Calculated properties

hydroxylated w-ZnO(0001) with a bridging OH coverage of 5.6 nm⁻², surface Zn atom (bonded to 3 O, and to O of the adsorbate; 1.3 Å below the adsorbate-free surface's top heavy atom) beside the adsorbed product of the step O-ZnEt* + OH → O-Zn(OH)* + Et (earlier: ZnEt2 binds at O-H and loses Et as C2H6), surface concentration Γ = 0.92 nm⁻²; HSE06 ΔSCF on r2SCAN+rVV10 geometries (remark: its lab check passed, but had no case like this; the slab has an unscreened polarization field; the slab's own field lowers the top's lines by roughly 0.2 eV against the substrate's; the product may have lower forms); zinc 2p3/2 core-electron binding energy shift (ΔCEBE) from the same level in the substrate: 0.46 eV